Simulation summary

At the RPBE on rescaled r²SCAN geometries level, interstitial S in Mo [Im-3m] (most stable site, S next to 6 Mo, S taken from S2 gas) (remark: not checked against measurements) shows a solution energy (without zero-point energy) of 3.41 eV and a solution energy (with zero-point energy from r2SCAN) of 3.47 eV.

At the r²SCAN level, Ga interstitial in a-Si2N2O (charge +2, Fermi level at mid-gap, mean over cells' lowest sites) (remark: not checked against measurements; a learned potential made the glass; the guest binds to a flaw of the glass in some cells; the glass settled further in some cells) shows a solution energy (against bulk Ga) of 3.54 eV and a solution energy (against a free Ga atom) of 0.70 eV.

According to RPBE on rescaled r²SCAN geometries, H trapped at a vacancy of Al in cubic nickel monoaluminide (NiAl) [Pm-3m] (H next to 2 Ni and 2 Al, one Ni atom moved from its own site to a site of Al, including the vacancy's formation, H taken from H2 gas, removed Al referred to the pure element) (remark: not checked against measurements) has a solution energy (without zero-point energy) of 2.27 eV and a solution energy (with zero-point energy from r2SCAN) of 2.35 eV.

At the PBE0-D3(BJ) on r²SCAN+rVV10 geometries level, one H2 molecule in Al2SiO5 in non-crystalline form (at one cell's lowest site, centred 2.56 Å from the nearest atom of the undisturbed glass, closest contact H to O 2.24 Å) (remark: not checked against measurements; a learned potential made the glass) shows a solution energy (from the free gas, negative if bound) of -0.09 eV.

At the HSE06 on r²SCAN geometries level, indium interstitial in hydrogenated SiCN glass, 39 at.% hydrogen (charge +1, Fermi level at mid-gap, mean over cells' lowest sites) (remark: not checked against measurements; the glass is a bond-switching model; the glass settled further in some cells) shows a solution energy (against a free In atom) of -0.87 eV.

According to PBEsol on rescaled r²SCAN geometries, N trapped at a vacancy of Al in cubic ruthenium aluminide (RuAl) [Pm-3m] (N next to 1 Al and 4 Ru, one Ru atom moved from its own site to a site of Al, including the vacancy's formation, N taken from NH3 with release of H2, removed Al referred to the pure element) (remark: not checked against measurements) has a solution energy (without zero-point energy) of 4.81 eV and a solution energy (with zero-point energy from r2SCAN) of 4.41 eV.

According to HSE06 on r²SCAN geometries, interstitial Ir in a-SiN:H with 20 at.% H (charge +2, Fermi level at mid-gap, mean over cells' lowest sites) (remark: not checked against measurements; the glass is a bond-switching model; charge or spin leaves the guest in some cells; the glass settled further in some cells; this method may prefer other sites) has a solution energy (against a free Ir atom) of -2.60 eV.

At the r²SCAN+rVV10 on rescaled r²SCAN geometries level, B trapped at a vacancy of Rh in cubic rhodium aluminide (RhAl) [Pm-3m] (B next to 8 Al and 6 Rh, including the vacancy's formation, B taken from α-rhombohedral B, removed Rh referred to the pure element) (remark: not checked against measurements) shows a solution energy (without zero-point energy) of 4.57 eV.

According to r²SCAN on r²SCAN+rVV10 geometries, one H2O molecule in Si28B6P4O75 glass (a borophosphosilicate with Si, B and P in the atomic proportions 14:3:2) (at one cell's lowest site, centred 1.93 Å from the nearest atom of the undisturbed glass, closest contact H to O 1.36 Å) (remark: not checked against measurements; the glass is a bond-switching model) has a solution energy (from the free gas, negative if bound) of -0.47 eV.

According to PBE0-D3(BJ) on r²SCAN+rVV10 geometries, one Ar atom in amorphous SiO2 of low density (at one cell's lowest site, centred 3.45 Å from the nearest atom of the undisturbed glass, closest contact Ar to O 3.46 Å) (remark: not checked against measurements; the glass is a bond-switching model) has a solution energy (from the free gas, negative if bound) of -0.25 eV.

According to PBEsol on r²SCAN geometries, Mo interstitial in a-Zr2Al2O7 (charge +6, Fermi level at mid-gap, mean over cells' lowest sites) (remark: not checked against measurements; a learned potential made the glass) has a solution energy (against bulk Mo) of 3.55 eV and a solution energy (against a free Mo atom) of -3.56 eV.

According to r²SCAN, H at an interstitial site in tetragonal copper dialuminide (CuAl2) [I4/mcm] (most stable site, H next to 2 Al, H taken from H2 gas) (remark: not checked against measurements) has a solution energy (without zero-point energy) of 0.42 eV and a solution energy (with zero-point energy) of 0.46 eV.